Computed values

[isotropic Eliashberg theory in PBEsol] In2ThLa5 (P4/mmm): superconducting critical temperature T_c from the isotropic Eliashberg equations = 8.5 K
[isotropic Eliashberg theory in PBEsol] ordered Mg0.25Hg0.75 (Pm-3m): superconducting critical temperature T_c from the isotropic Eliashberg equations = 2.3 K